DFT results

Task: estimate the LDA result for Pt$_6$Al$_7$InSi (P1).
Answer: density of states within about 0.4 eV of the Fermi energy 0.196 states/eV per atom

Q: What does PBEsol give for the Mn$_{Ir}$ defect in LaIrNi$_2$ (R3m) (1 out of 8)?
A: The density of states within about 0.4 eV of the Fermi energy is 0.863 states/eV per atom, the spin polarization around the Fermi energy is -1.00 %, the net μ$_{spin}$ per cell is 2.375 μ_B and the highest spin magnetic moment among all atomic sites is 2.504 μ_B.

Q: What does rev-vdW-DF2 give for Ge$_2$SiC (R3m)?
A: The density of states within about 0.4 eV of the Fermi energy is 0.139 states/eV per atom.

Q: What does r2SCAN+rVV10 give for NiO$_2$F (C222$_1$)?
A: The density of states within about 0.4 eV of the Fermi energy is 0.474 states/eV per atom.

Q: What does vdW-DF2 give for the Mo$_{Nb}^{0}$ defect in TaNb$_2$Mo$_5$ (I4/mmm) (supercell size: 32 atoms)?
A: The density of states within about 0.4 eV of the Fermi energy is 0.581 states/eV per atom.

Task: estimate the LDA result for Ca4Ir4SO13 (C2) (far pair).
Answer: density of states within about 0.4 eV of the Fermi energy 0.663 states/eV per atom

Task: estimate the LDA result for Ti$_2$Mo$_5$CrN$_8$ (P3m1).
Answer: density of states within about 0.4 eV of the Fermi energy 0.542 states/eV per atom, spin polarization around the Fermi energy 0.94 % and highest spin magnetic moment among all atomic sites 0.081 μ_B

Q: What does PBEsol give for the Ag$_{V}^{0}$ defect in AgCu$_3$V$_4$O$_{12}$ (Im-3) (supercell size: 40 atoms)?
A: The density of states within about 0.4 eV of the Fermi energy is 0.402 states/eV per atom.

Q: What does HISS give for the Ag$_{In}$ defect in CsCl-type RhIn (Pm-3m) (1 out of 16)?
A: The density of states within about 0.4 eV of the Fermi energy is 0.236 states/eV per atom.

Task: estimate the HISS result for the Rh$_{V}^{0}$ defect in V$_2$RhC (P6$_3$/mmc) (supercell size: 32 atoms).
Answer: density of states within about 0.4 eV of the Fermi energy 0.481 states/eV per atom

Task: estimate the PBEsol result for the Ni$_{Rh}$ defect (site 2 of 2) in NbRh (Pmma) (1 out of 12) (remark: doubtful: the average over energy may be far from the value at the Fermi level itself, and can even change the other way).
Answer: density of states within about 0.4 eV of the Fermi energy 0.872 states/eV per atom

Q: What does HSE06+D3(BJ) give for Ta$_2$W$_2$S$_7$Te (P3m1)?
A: The density of states within about 0.4 eV of the Fermi energy is 0.295 states/eV per atom.